## Pb(AsF₆)F [P-1]
r2SCAN+rVV10 results
energy above the convex hull: 0.0 meV atom⁻¹
cohesion energy: 3.86 eV/atom
calculated density: 6.04 g/cm³
formation energy with SOC: -2.446 eV/atom